Computed values

Q: What does PET-OMAD-S (machine-learned potential) give for rhombohedral Cd5S4Se in #160 (+0.5% equibiaxial strain in (0001))?
A: The mean atomic volume is 26 Å3/atom.

Task: estimate the DFT-HSE06 result for monoclinic NiPtBi3 in #11.
Answer: mean atomic volume 23 Å3/atom

Q: What does DFT-r2SCAN give for tetragonal CsLaPb2O6 in #123?
A: The formation energy from the elements is -1.8 eV/atom.

Task: estimate the SCAN+rVV10 result for rhombohedral Nb2Os3Sn2 in #160.
Answer: mean atomic volume 17 Å3/atom

Q: What does DFT-HSE06 give for trigonal HgCd5S4Te2 in #156?
A: The mean atomic volume is 29 Å3/atom.

Task: estimate the MACE-MPA-0 (machine-learned potential) result for rhombohedral Mo3Ir2Cu3 in #155.
Answer: mean atomic volume 14 Å3/atom

Q: What does DFT-HSE06 give for orthorhombic CZGS in #40?
A: The formation energy from the elements is -0.6 eV/atom.

Task: estimate the rev-vdW-DF2 result for monoclinic Re3SSe5 in #8.
Answer: formation energy from the elements -0.2 eV/atom